r2SCAN run on Sc3InN4 (space group C2/m), C2/m order with 46% unlike pairs finished: V/N = 11.8 Å3/atom